According to r2SCAN+rVV10, Lu2YScC3 (P222_1, no. 17) has a bulk modulus K of 94 GPa. At the r2SCAN level, Fe4Sb5Te3 (P1) shows a bulk modulus K of 59 GPa.